Computed values

At the r²SCAN+rVV10 level, B2H6 adsorbed on fluorinated anatase TiO2(101), with 5.2 terminal F and 5.2 bridging F per nm² (coverage 0.86 per nm², intact) shows a shortest nonbonded distance from adsorbate B to surface F of 3.17 Å and a largest change in B-H bond length on adsorption of 0.002 Å.